Compound; Space group; Case; Method; Remark; Result
one carbon atom introduced into the amorphous WSi2 structure; -; mean of the per-cell values; r2SCAN on a learned potential's geometries; "a learned potential made the glass; too high, as those sites weren't relaxed in DFT"; median energy of its other sites above the most stable 1.92 eV
m-HfO2(-111) (clean); -; reaction HfCp(NMe2)3 → Hf(C5H5)(NMe2)2* + NMe2* (dissociative adsorption), lateral cell area of 1.31 nm²; rev-vdW-DF2//r2SCAN+rVV10; "not checked against measurements; a more strongly bound state lies off this path"; E_ads before reaction (negative = bound) -2.18 eV
gaseous SiF2Cl2; -; name: dichlorodifluorosilane; binary-encounter-Bethe (BEB) theory on Hartree-Fock orbitals with an ωB97M-V threshold; not checked against measurements; "electron-impact ionisation rate coefficient for Maxwellian electrons at kT = 2 eV 6.1e-17 m³/s; electron-impact ionisation rate coefficient for Maxwellian electrons at kT = 3 eV 7.9e-16 m³/s; electron-impact ionisation rate coefficient for Maxwellian electrons at kT = 5 eV 7.4e-15 m³/s; electron-impact ionisation rate coefficient for Maxwellian electrons at kT = 10 eV 5e-14 m³/s"
clean (110) facet of Mo; -; "reaction Ru(EtCp)2 → C14H17Ru* + H* (by C-H scission; Ru(EtCp)2 = bis(ethylcyclopentadienyl)ruthenium) at a full inhibitor layer of butylphosphonic acid (bound by BuPO3H2 → PC4H10O3* + ½ H2; 5.9 per nm²), less one molecule per cell,, 1.54 nm² surface unit cell, gas-phase pressure of 10 Pa"; transition-state theory on r2SCAN+rVV10; "not checked against measurements; a structure isn't fully relaxed; from a constrained structure, not a true saddle; the final products' energy is unknown; the reference layer relaxed to a lower form; with estimated vibrations"; "log10(net TOF / s⁻¹) at 150 °C, without competing reactions -41.4; log10(net TOF / s⁻¹) at 250 °C, without competing reactions -33.8; log10(net TOF / s⁻¹) at 350 °C, without competing reactions -28.6"
*SiH2N(C(CH3)(NCH3))(CH3) dissociation to *SiHN(C(CH3)(NCH3))(CH3) + *H on the Si termination of RhSi(011) (MnP-type cell with b < a < c); -; -; RPBE//rev-vdW-DF2; not checked against measurements; energy change of the surface reaction, each species adsorbed on its own -0.16 eV
the aqueous cleavage of the Si-Si bond of SiH2(OH)-SiH2F (a cluster model of silicon) by water; -; 3 further explicit waters, in pure water, associative path; DLPNO-CCSD(T)/CBS//B3LYP-D4 plus ωB97M-V/SMD solvation; "this method missed its lab check; the change with temperature is unreliable"; "lg(k/s⁻¹) per bond from Eyring theory in pure H2O at 80 °C -5.9; lg(k/s⁻¹) per bond from Eyring theory in pure H2O at 160 °C -4.1"
gaseous ZnEt(NEt2); -; name: (diethylamido)(ethyl)zinc; PBE0-D3(BJ)//ωB97X-D3(BJ); "not checked against measurements; the ion is at best metastable"; "electron affinity (adiabatic) -0.34 eV; anion vertical detachment energy 0.68 eV"
aqueous species Ag(SO4)(H2O)3⁻; -; "tetrahedral, singlet, ligand bound by 1 sulfuryl O; ligand, in any protonation state: sulfate"; B3LYP-D4/C-PCM with 12 explicit outer waters; -; "mean bond length from Ag to the ligand's sulfuryl O 2.463 Å; average Ag–OH₂ bond length 2.423 angstrom; no. of H-bonds donated to outer H₂O 4; H-bond count with outer waters (solute as acceptor) 6"
S substituting for Si at the (131) twin boundary in C54 TiSi2; -; one solute atom per 0.73 nm², with a the shortest axis and c the longest; RPBE; not checked against measurements; lowest segregation energy, referenced to a substitutional site in bulk TiSi2 (negative values favour segregation) -0.27 eV
Si-H scission by H2O (aq., Si(GeH3)2(OH)-H cluster for SiGe); -; microsolvated by 3 additional waters, in pure water, direct adduct-free channel, not the lowest channel located; ωB97M-V/SMD//B3LYP-D4; this method missed its lab check; Gibbs energy of activation at 25 °C taken as the largest increase from the reactants or any preceding minimum 110.6 kJ/mol
clean NiSi(010) surface (indexed in Pnma with b as the shortest axis); -; S atom (bonded to H and C, and to Ni of the surface) of intact adsorbed EtSH, surface coverage 0.89 nm⁻²; r2SCAN+rVV10; "the thin slab distorts; the surface is metastable, as it has a lower form; at best metastable, as a reacted form is lower"; "length of the S–H bond 1.35 angstrom; length of the S–C bond 1.83 angstrom; r(S_ads–Ni_surf) 2.25 angstrom; z − z(top heavy atom of the adsorbate-free surface) 2.3 angstrom"
CaIrSn2; Cmcm; r2SCAN structure, axes a < c < b; r2SCAN with spin–orbit coupling; -; average Fermi velocity 6.05 ×10⁵ m/s
gaseous In(OiPr)3⁻; -; doublet, anion of: triisopropoxoindium; ωB97X-D3(BJ); -; "Hirshfeld charge q(In) 0.40 e; Hirshfeld charge on each isopropoxo ligand -0.47 e; Hirshfeld spin on In 0.69; Hirshfeld spin population on each isopropoxo ligand 0.10"
amorphous TiO2 with 4.1 OH per nm²; -; "MoO2Cl2 adsorbed on a full inhibitor layer of bis(dimethylamino)dimethylsilane (bound by SiMe2(NMe2)2 + H* → SiC4H12N* + C2H7N; 2.0 per nm²), less one molecule per cell,, 1.46 nm² cell"; transition-state theory on optB88-vdW//r2SCAN+rVV10; "not checked against measurements; one patch of a glass that a learned potential made; with estimated vibrations"; "Arrhenius desorption activation energy of the intact molecule at 400 °C 1.02 eV; log10 of the rate coefficient for molecular desorption in s⁻¹ at 250 °C 7.5; log10 of the rate coefficient for molecular desorption in s⁻¹ at 400 °C 9.7; log10 of the rate coefficient for molecular desorption in s⁻¹ at 550 °C 11.1"
surface reaction Al(CH3)F_ads → Al(CH3)_ads + F_ads on RhAl(110), Al/Rh termination; -; -; harmonic transition-state theory on rev-vdW-DF2; this method missed its lab check on barriers; "log₁₀ of the forward rate constant kf (s⁻¹) at 200 °C 5.1; log₁₀ of the forward rate constant kf (s⁻¹) at 300 °C 6.6; log₁₀ of the forward rate constant kf (s⁻¹) at 400 °C 7.6; log10 of the reverse rate constant in s⁻¹ at 300 °C, per site at unit coverages 11.5"
beta-Si3N4; P63/m; As on Si's site, in its lowest form at each charge; DD-r2SCAN; not checked against measurements; "defect relaxation volume in charge state -3 at EF = E_VBM 9.3 Å3; Ω_rel for q = -3 with EF at the conduction-band minimum 2.5 Å3; strain derivative of the defect formation energy, dE_f/dε, for biaxial tension in the (001) plane, q = -3, EF at the VBM -251 meV/%; strain sensitivity of the defect formation energy under [100] uniaxial tensile stress, signed minimum over orientations (q = -3, Fermi level at VBM) -149 meV/%; formation energy change per unit tensile strain under [100] uniaxial stress, highest value over orientations, q = -3, EF at the valence band maximum -23 meV/%"
CCC adsorbed on Si-terminated ZrSi2(021) (axes c < a < b); -; -; RPBE//rev-vdW-DF2; the same calculation in rev-vdW-DF2 missed its lab check; ΔE_form (ref. CH4(g) and H2(g)) 5.54 eV
gallium nitride; -; (Cd_Ga + Si_Ga) complex, total spin moment of 1 μB in the +1 charge state and 0 μB in the 0 charge state; r2SCAN; "one charge would lose its carrier to a band; depends on the cell's size; such values missed their lab check"; luminescence band width at 0 K for capture of an electron by the defect with charge +1 0.30 eV
gaseous Mo(CO)(PMe3); -; name: carbonyl(trimethylphosphine)molybdenum; ωB97M-V//ωB97X-D3(BJ); the singlet is spin-contaminated, so the true gap is probably about twice this; Eel(S = 0) − Eel(S = 1) 0.27 eV
gas-phase dissociation TaEtCl4⁺ → TaEtCl3⁺ (rearranged) + Cl; -; -; ωB97M-V//ωB97X-D3(BJ); not checked against measurements; D(0 K) 1.79 eV
gas-phase ion-pair formation e⁻ + Si(OMe)3 → Si(OMe)2⁺ + OCH3⁻ + e⁻; -; -; ωB97M-V//ωB97X-D3(BJ); not checked against measurements; thermodynamic energy threshold E_thr at 0 K 9.74 eV
a-InGaZnO4 obtained at a quenching rate of 270 K ps⁻¹; -; O atom (bonded to 1 In and 2 Ga at 1.83 to 2.25 Å), melt-quench model no. 8, without defects; r2SCAN with semicore states; "such values missed their lab check; a learned potential made the glass; the sign means little, as η is near 1"; nuclear quadrupole coupling constant C_Q of ¹⁷O -3.81 MHz
hexagonal germanium dioxide; -; (V_Ge + H_i) complex, ground-state structure at each charge state q; HSE06; not checked against measurements; Ω_rel at q = 0 -11.2 Å3
amorphous Ga2O3; -; "O atom (bonded to 3 Ga; 3.19 Å from the defect) at an O vacancy (charge +2; the missing O was bonded to 3 Ga; nearest metals Ga at 1.7 Å, Ga at 2.0 Å, Ga at 2.0 Å, Ga at 3.0 Å and Ga at 3.5 Å)"; HSE06 on r2SCAN geometries; "such values missed their lab check; a learned potential made the glass; includes a lasting rearrangement of the glass"; nuclear quadrupole coupling constant C_Q of ¹⁷O 5.78 MHz